compound  space group  system  method  remark  energy of formation [eV/atom]
rhombohedral HfTa2Nb2  R-3m, No. 166  -  HSE06  doubtful: it includes the strain energy of another functional's geometry  0.06
tetragonal Tl2HgSiSe4  I-42m, No. 121  -  WC  doubtful: it includes the strain energy of another functional's geometry  -0.36
Na2PdH4  I4/mmm  -  HSE06  -  -0.33
cubic Hf3ZrCo4Ni4In4  P-43m, No. 215  -  PBEsol  -  -0.37
trigonal V2Nb2C3Si  P3m1, No. 156  -  PET-OMat-S (machine-learned potential)  -  -0.51
rhombohedral BaNi3  R-3m, No. 166  -  PET-OMat-S (machine-learned potential)  -  0.00
tetragonal YAgTe2  P-421m, No. 113  -  r2SCAN  -  -1.11
orthorhombic MgCdZnTe3  Imm2, No. 44  -  PET-OMat-S (machine-learned potential)  -  -0.60
tetragonal TaPdZn2  P4/mmm, No. 123  -  optB86b-vdW  doubtful: it includes the strain energy of another functional's geometry  -0.22
monoclinic Ti5NbC2  Pm, No. 6  -  PET-MAD-S 1.6 (machine-learned potential)  -  -0.48
rhombohedral ZnAlSbTe  R3m, No. 160  -  PBEsol  -  -0.25
monoclinic Mg2PtAg3O6  C2/m, No. 12  -  r2SCAN  -  -1.29
Y2ScH3I6  Cm  -  r2SCAN  doubtful: it includes the strain energy of another functional's geometry  -1.40
orthorhombic SnSeTe  Pnma, No. 62  -  LDA  doubtful: it includes the strain energy of another functional's geometry  -0.20
ScSb3Se4Te2  Cm  sheet, 1 layer  r2SCAN+D3(BJ)  -  -0.58
hexagonal VSn  P6/mmm, No. 191  -  SCAN+rVV10  doubtful: it includes the strain energy of another functional's geometry  -0.13
orthorhombic La4Zn8In3Ga  Fmm2, No. 42  -  PBEsol  -  -0.39
orthorhombic Y8O5N  C222, No. 21  -  optB88-vdW  doubtful: it includes the strain energy of another functional's geometry  -2.65
Ru4Al3Ge3  Cmmm  -  PBEsol  -  -0.43
hexagonal Pd3Cd  P63/mmc, No. 194  -  r2SCAN  -  -0.29
hexagonal Hf2CSb  P63/mmc, No. 194  -  r2SCAN  -  -0.86
tetragonal HfTiTaPd  P4mm, No. 99  -  PBEsol  -  -0.33
tetragonal ZrCr2Al4  I4/mmm, No. 139  -  HSE06  doubtful: it includes the strain energy of another functional's geometry  0.00
orthorhombic Ag12SnSb3  Fmm2, No. 42  -  GAM  doubtful: it includes the strain energy of another functional's geometry  0.01